DFT results

When Y substituting for Zr in ZrGe2O6 (C2/c) (1 in 4) is calculated with r²SCAN+D3(BJ), the net μ_spin per cell is 1 μB and the maximum local spin moment is 0.256 μB.
We ran OFR2 on Y4Pd3Cu (Pmm2) and found that its density of states within about 0.4 eV of the Fermi energy is 0.680 states/eV per atom.
When a (110) film of Ba2ZnIn (about 14 Å thick, with Sr for the outermost Ba) is calculated with PBEsol, the density of states within about 0.2 eV of the Fermi energy is 0.852 states/eV per atom.
When neutral antisite selenium on the tin sublattice (next to 6 S) in Hf2Sn2S7Se (Pm) (24 atoms per supercell) is calculated with r²SCAN+D3(BJ), the mean radial displacement of the defect's first coordination shell (positive outward) is -0.044 angstrom and the maximum change in position of a host atom is 0.110 angstrom.
We ran optB88-vdW on a sheet of MoSTe (Imm2) (1 layer) and found that its EA is 4.13 eV.
When Mg8Zn2S8TeSe (Cm) is calculated with PBEsol, the mean atomic volume is 23.1 Å³ per atom.
We ran PBEsol on GaAlSSe2 (010) (Cc) (film 5.7 angstroms in thickness) and found that its surface energy per unit area is 0.38 J m-2.
We ran TM on Fe2HfSi2 (Pbcm) and found that its density of states within about 0.4 eV of the Fermi energy is 0.591 states/eV per atom, its spin polarisation near the Fermi level is 0.02 % and its maximum local spin moment is 1.231 μB.
We ran HSE06 on a neutral C vacancy in HfZr3CN3 (P4mm) (32-atom cell, from the pure elements) (remark: doubtful: it includes the strain energy of another functional's geometry) and found that its E_form is 1.68 eV.
We ran HSE06@PBE on a sheet of HfZrSSe3 (Cm) (3 layers) and found that its EA is 4.82 eV.
We ran PBEsol on AgAlS2 (100) (Pna21) (film 16.4 angstroms in thickness) and found that its EA is 4.32 eV.
When Mg4IrRh3 (10-10) (R-3m) (film 5.0 angstroms in thickness) is calculated with r2SCAN, the calculated VBM–CBM gap is 0.00 eV.